According to PBEsol, a neutral silicon-on-scandium antisite (Si_Sc) in ScMnRuSi₂ (No. 119) (25-atom host supercell, chemical potentials taken from the elemental phases) has a defect formation energy of 3.96 eV.
At the r²SCAN level, a neutral Ir vacancy in TaMoIr2Co4 (Amm2) (32-atom cell, from the pure elements) shows a defect formation energy of 3.13 eV.
According to rev-vdW-DF2, a neutral tantalum-on-tungsten antisite (Ta_W) (next to 1 Mo and 7 Ta) in Ta₅W₆Mo (No. 71) (24-atom host supercell, chemical potentials taken from the elemental phases) (remark: doubtful: it includes the strain energy of another functional's geometry) has a defect formation energy of 0.21 eV.
According to PET-OMat-S (machine-learned potential), a neutral zirconium vacancy (V_Zr) (site 1 of 2) in Zr₂TiMo₃N₆ (No. 149) (36-atom host supercell, chemical potentials taken from the elemental phases) has a defect formation energy of 2.61 eV.
According to SOGGA11, a neutral C interstitial in BaGa (I4/mmm) (64-atom cell, Ba-rich) (remark: doubtful: it includes the strain energy of another functional's geometry) has a defect formation energy of 1.20 eV.
According to PBEsol, the neutral hydrogen interstitial (Hᵢ) in LaCoC (No. 131) (24-atom host supercell, chemical potentials taken from the elemental phases) has a defect formation energy of -0.71 eV.
At the PET-OMat-S (machine-learned potential) level, a neutral palladium-on-gold antisite (Pd_Au) in Ba₂Pd₆AuB (No. 166) (40-atom host supercell, chemical potentials taken from the elemental phases) shows a defect formation energy of 0.58 eV.
According to WC, a neutral palladium-on-silver antisite (Pd_Ag) (next to 8 Ba) in Ba₆PdAg₅ (No. 12) (36-atom host supercell, chemical potentials taken from the elemental phases) (remark: doubtful: it includes the strain energy of another functional's geometry) has a defect formation energy of -0.72 eV.
According to PBEsol, a neutral yttrium-on-platinum antisite (Y_Pt) in Y₂PtAg (No. 123) (32-atom host supercell, chemical potentials taken from the elemental phases) has a defect formation energy of 3.24 eV.
At the PET-OMat-S (machine-learned potential) level, a neutral barium-on-calcium antisite (Ba_Ca) in BaSr₄Ca₄ (No. 139) (27-atom host supercell, chemical potentials taken from the elemental phases) shows a defect formation energy of 0.06 eV.
According to PBEsol, a neutral tin vacancy (V_Sn) in La₆SnSb (No. 123) (32-atom host supercell, chemical potentials taken from the elemental phases) has a defect formation energy of 3.60 eV.
At the HSE06 level, neutral interstitial iodine (Iᵢ) in Ca₂AsI (No. 166) (28-atom host supercell, chemical potentials taken from the elemental phases) (remark: doubtful: it includes the strain energy of another functional's geometry) shows a defect formation energy of 1.51 eV.
At the OFR2 level, a neutral Mo vacancy (site 3 of 3) in NbWMo6 (P4/mmm) (32-atom cell, from the pure elements) (remark: doubtful: it includes the strain energy of another functional's geometry) shows a defect formation energy of 3.42 eV.
At the TM level, a neutral Te vacancy (site 2 of 4) in Ge3Sb2Se2Te4 (Cm) (33-atom cell, from the pure elements) (remark: doubtful: it includes the strain energy of another functional's geometry) shows a defect formation energy of 1.53 eV.
At the HSE06 level, a neutral silver-on-indium antisite (Ag_In) (site 1 of 2) in Ag₁₂In₃Sn (No. 69) (32-atom host supercell, chemical potentials taken from the elemental phases) (remark: doubtful: it includes the strain energy of another functional's geometry) shows a defect formation energy of 0.13 eV.
According to LDA, a neutral germanium-on-tellurium antisite (Ge_Te) (site 2 of 7) in ScGeSb₃Te₇ (No. 156) (36-atom host supercell, chemical potentials taken from the elemental phases) (remark: doubtful: it includes the strain energy of another functional's geometry) has a defect formation energy of 1.43 eV.
At the PET-OMat-S (machine-learned potential) level, a neutral S-on-Mn antisite (site 1 of 2) in MnBi2S4 (C2/m) (28-atom cell, from the pure elements) (remark: not the ground state) shows a defect formation energy of 2.24 eV.
At the MACE-MPA-0 (machine-learned potential) level, a neutral molybdenum-on-hafnium antisite (Mo_Hf) (site 2 of 2) in Hf₂Ta₅MoC₆ (No. 1) (28-atom host supercell, chemical potentials taken from the elemental phases) shows a defect formation energy of 1.24 eV.
According to HSE06, a neutral nitrogen vacancy (V_N) (site 4 of 4) in Hf₄CN₃ (No. 12) (48-atom host supercell, chemical potentials taken from the elemental phases) (remark: doubtful: it includes the strain energy of another functional's geometry) has a defect formation energy of 3.05 eV.
According to r²SCAN, a neutral manganese-on-hafnium antisite (Mn_Hf) in ScHf₂Mn₉ (No. 12) (36-atom host supercell, chemical potentials taken from the elemental phases) (remark: doubtful: the cell may not be fully relaxed) has a defect formation energy of 1.34 eV.
At the WC level, a neutral tungsten vacancy (V_W) in ZnWF₆ (No. 148) (32-atom host supercell, chemical potentials taken from the elemental phases) shows a defect formation energy of 2.64 eV.
At the HSE06 level, a neutral gallium vacancy (V_Ga) in gallium(III) telluride (No. 8) (supercell of 35 atoms, under tellurium-rich conditions) (remark: doubtful: it includes the strain energy of another functional's geometry) shows a defect formation energy of 0.94 eV.
According to MACE-MPA-0 (machine-learned potential), a neutral Cu interstitial in Zn7S4Te3 (R3m) (42-atom cell, from the pure elements) has a defect formation energy of 1.16 eV.
According to PBEsol, a neutral Cu interstitial in vacancy-ordered double perovskite K2TiCl6 (Fm-3m) (36-atom cell, from the pure elements) has a defect formation energy of 1.14 eV.
According to r2SCAN+SOC, a neutral Ti vacancy (site 3 of 3) in Ti3VSi2Ge2 (Pmmm) (32-atom cell, from the pure elements) has a defect formation energy of 2.09 eV.
At the HSE06+D3(BJ) level, a neutral Nb-on-As antisite in AsNbO4 (P-1) (36-atom cell, from the pure elements) (remark: doubtful: it includes the strain energy of another functional's geometry) shows a defect formation energy of -0.61 eV.
According to HSE06, a neutral Rh vacancy in BaPdRhGe2 (I-4m2) (25-atom cell, from the pure elements) (remark: doubtful: it includes the strain energy of another functional's geometry) has a defect formation energy of 1.88 eV.
At the PET-MAD-S 1.6 (machine-learned potential) level, a neutral niobium-on-zirconium antisite (Nb_Zr) in ZrTi₃NbN₅ (No. 160) (40-atom host supercell, chemical potentials taken from the elemental phases) (remark: doubtful: the cells may differ in a second way, such as a distortion that only some of them made, so their differences needn't come from the stated change) shows a defect formation energy of 1.25 eV.
At the r²SCAN level, a neutral Ga-on-Zn antisite in Mg6ZnGa (C2/m) (32-atom cell, from the pure elements) shows a defect formation energy of -0.03 eV.
According to PBEsol, a neutral copper-on-strontium antisite (Cu_Sr) in Sr₂CuB₂O₆ (No. 14) (44-atom host supercell, chemical potentials taken from the elemental phases) (remark: doubtful) has a defect formation energy of 7.04 eV.
At the SevenNet-l3i5 (machine-learned potential) level, a neutral La vacancy in LaAu2Ge2 (P4/nmm) (40-atom cell, from the pure elements) shows a defect formation energy of 3.45 eV.
According to MS-PBEl, a neutral tin vacancy (V_Sn) (site 2 of 2) in Sn₂Pt₂S₃Se₅ (No. 156) (48-atom host supercell, chemical potentials taken from the elemental phases) (remark: doubtful: it includes the strain energy of another functional's geometry) has a defect formation energy of 3.85 eV.